{"compound": "otherwise bare GaN(10-10) surface with one Si in the nearest same-type top site not bonded to the site", "system": "reaction NH3(g) + CH3* → NH2* + CH4(g) (exchange with a surface group; the molecule's H atom bonds to the surface group's C atom, and the rest of the molecule stays on the surface) at a surface Ga atom, adjacent N-H group, surface supercell of 1.32 nm²", "method": "r2SCAN+rVV10", "remark": "its electronic state is in doubt", "transition-state Bader charge of the reacting Ga atom [e]": 1.65, "transition-state Bader charge of the reacting C atom [e]": -0.47, "transition-state Bader charge of the reacting N atom [e]": -1.50, "transition-state Bader charge of the reacting H atom [e]": 0.37}
{"compound": "(110) surface of GaAs capped with one OH on each top-layer Ga and one H on each top-layer As", "system": "etch step *Ga + *OH + HCl(g) → *Ga-Cl + H2O(g) (HCl turning OH into H2O), A = 1.35 nm² per surface cell", "method": "r2SCAN+rVV10", "remark": "the saddle covers only a later part of the step; the surface is metastable, as it has a lower form", "transition-state Bader charge of the reacting Ga atom [e]": 1.11, "transition-state Bader charge of the reacting O atom [e]": -1.30, "transition-state Bader charge of the reacting Cl atom [e]": -0.74, "transition-state Bader charge of the reacting H atom [e]": 0.64}
{"compound": "GaN(10-10), with one NH2 on each top Ga and one H on each top N", "system": "etch step *Ga + *NH + HF(g) + H2O(g) → *Ga-F + *NH-H + H2O(g) (HF splitting its H-F bond over Ga and NH, with H2O as the proton's relay), 0.99 nm² cell", "method": "r2SCAN+rVV10", "remark": "charges from the smooth valence density", "transition-state Bader charge q of the reacting gallium atom [e]": 1.66, "transition-state Bader charge q of the reacting nitrogen atom [e]": -1.48, "transition-state Bader charge q of the reacting fluorine atom [e]": -0.84, "transition-state Bader charge q of the reacting oxygen atom [e]": -1.32}